DFT results

When the gas-phase dissociative ionization e⁻ + ZrCl3(SMe) → ZrCl2(SMe)⁺ + Cl + 2 e⁻ is calculated with ωB97M-V//ωB97X-D3(BJ) (remark: not checked against measurements), the minimum energy thermochemically required for the reaction at 0 K is 12.22 eV.
We ran rev-vdW-DF2//r2SCAN+rVV10 on the etch step (*N)2(*NH)SiF + H2O(g) → (*N)(*NH)SiF(OH) + *NH (H2O breaking the Si-N back bond (to *N)) on OH/NH-terminated β-Si₃N₄(0001) (6.0 OH/nm², 6.0 NH/nm²) (1.50 nm² supercell) (remark: r2SCAN+rVV10 missed its lab check on barriers; a higher saddle may lie on the way; the saddle covers only a later part of the step; the saddle covers only part of the step; the saddle may be that of another motion; the surface is metastable, as it has a lower form) and found that its reverse barrier is 0.66 eV.
When a C atom (in CH3Zn; bonded to 3 H and Zn) of reacted ZnMe2 (split into CH3Zn (on Cu) and CH3 (on Cu)) on clean (111) surface of copper (adsorbate coverage of 1.14 per nm²) is calculated with r2SCAN+rVV10 (remark: other products may be lower), the bond distance R(C–H) is 1.09 Å, the bond distance R(C–Zn) is 1.94 Å and the perpendicular height above the outermost heavy atom of the adsorbate-free substrate is 3.9 Å.
When Co on the Al sublattice at the Σ5 (210)[001] symmetric tilt GB of Cu3Au-type Al₃Sc (preferred segregation site, areal solute density 1/1.12 nm⁻²) is calculated with r²SCAN, the d_min(Co-Al) at the Co solute is 2.38 Å, the d_min(Co-Sc) at the Co solute is 3.02 Å, the magnetic moment of the Co solute (Hirshfeld) is 0.00 μ_B and the atomic volume of the Co solute (Voronoi) is 15.9 Å3.